Simulation summary

* orthorhombic ScTi2Co2Sb3 (Pmn21, orthorhombic), temperature: 600, bands: hse06: Boltzmann transport at a constant relaxation time (r2SCAN's bands fitted to HSE06's, with spin-orbit coupling) undoped Seebeck coefficient at 600 K 40 μV/K
* rhombohedral Na3Ca5Bi6 (R3, rhombohedral): DFT-PBEsol enthalpy of formation -0.65 eV/atom